Mn2Rh (I4/mmm) / DFT-r2SCAN / largest local moment 3.80 μB / magnetization 0.00 T / magnitude of the spin polarization at the Fermi level 0.00 % / min(E_non-FM) − EFM -275 meV per magnetic atom
Sb4Se3S3 (Pmc21), interstitial H / r2SCAN+rVV10, against HSE06's band edges / distance of the deepest charge transition level from the closer band edge 0.39 eV / defect donor level below the conduction band edge 0.39 eV / acceptor charge transition level referenced to the VBM 1.11 eV / H⁺ interstitial formation energy at the valence band edge 0.01 eV
lithium beryllium silicate (C2221) / a fit to the RPA's screening (on r2SCAN's bands) / inverse screening length 1.45 Å⁻¹
zincochromite (zinc chromite), (310) surface / HSE06, as a correction to r2SCAN+rVV10 (remark: about 1.5 eV less on a face of like energy) / ionization energy (HSE06) 6.74 eV / depth of the HSE06 conduction band edge below the vacuum level at the most stable surface 2.13 eV
Cd5TeS4 (I-4m2) / DFT-HSE06 / theoretical lowest direct bandgap 1.40 eV / theoretical Eg^SOC 1.18 eV [lab value: CdS0.8Te0.2 (alloy): optical gap = 2.0 eV (film, direct allowed transition, Tauc plot); CdS0.8Te0.2 (alloy, wurtzite, P63mc): optical gap = 2.0 eV (film, direct allowed transition, optical transmission)]
CaCo3V4O12 (P1) / r2SCAN+U / cell volume per atom 9.9 Å³ per atom
YNi7O12 (Im-3) / DFT-r2SCAN / ΔHf -1.40 eV atom⁻¹
Ag16F56Ga7Mg8Sc (C2/m) / DFT-r2SCAN / ΔHf -2.61 eV atom⁻¹
Na2CoGeO4 (Pc) / r2SCAN+U (remark: the magnetic order is undecided) / largest local moment 2.50 μB / magnetization 0.33 T / min(E_non-FM) − EFM 0.0 meV per magnetic atom [lab value: Na2CoGeO4 (phase not stated): ordered moment = 3 μB (for Co, 1.2 K)]
rubidium cyanate (Ima2) / DFT-r2SCAN / ΔHf -1.08 eV atom⁻¹
La3AlO (Pm-3m) / r2SCAN+rVV10 / shear modulus 42 GPa / Young modulus 106 GPa
SrZn2As2 (P-3m1) / G0W0 with spin-orbit coupling / theoretical bandgap 1.20 eV
Cd2Se3Zn (Imm2) / an optimally tuned hybrid (PBE-based, with a spin-orbit correction) / theoretical Eg^dir − Eg (optimally tuned hybrid) 0.00 eV
Ag8Hg16PdIn7Se32 (P1) / r2SCAN+rVV10 / cell volume per atom 27.9 Å³ per atom
AuC16O48Ti7 (P-1) / DFT-r2SCAN / ΔHf -1.82 eV atom⁻¹
NS3Sm3(101) (Pnma) / DFT-r2SCAN / E_surf 0.64 J m-2